crystal  space group  method  result
monoclinic europium rhenium nitride (EuReN3)  C2/c  r²SCAN  effective electron mass at 2° to the [10−1] direction 1.4 mₑ; electron effective mass m_e* along the b direction 2.2 mₑ; conduction-band effective mass at 26° from the normal to the (001) plane 2.6 mₑ
orthorhombic rubidium gadolinium beryllium sulfide (RbGdBeS3)  Cmcm  r²SCAN+rVV10  electron effective mass along [100] 0.54 mₑ; electron effective mass m_e* along the b direction 1.1 mₑ; c-axis electron effective mass 1.4 mₑ